Calculated properties

C diffusion along the coincidence interface of Cu(111) with C-terminated 3C-SiC(-1-1-1), matched at 13:9 surface cells, rotated by 13.9°, SiC strained by -1.4% and -1.4% / RPBE (remark: the same calculation in r2SCAN missed its lab check; an idealized interface) / energy of the substitutional C above the most stable state of C there 0.46 eV / energy of the interstitial C above the most stable state of C there 0.00 eV
C diffusion along the coherent interface of Cu(111) with two sheets of h-BN, 1:1 heterointerface supercell, azimuthal angle 0°, misfit strain of 0.7% and 0.7% accommodated in BN / r2SCAN+rVV10 (remark: the same calculation in r2SCAN missed its lab check; an idealized interface) / energy of the substitutional C above the most stable state of C there 0.64 eV / energy of the interstitial C above the most stable state of C there 0.00 eV
C diffusion along the Σ5 (210)[001] symmetric tilt grain boundary in bcc Mo / RPBE (remark: the same calculation in r2SCAN missed its lab check) / energy of the substitutional C above the most stable state of C there 0.20 eV / energy of the interstitial C above the most stable state of C there 0.00 eV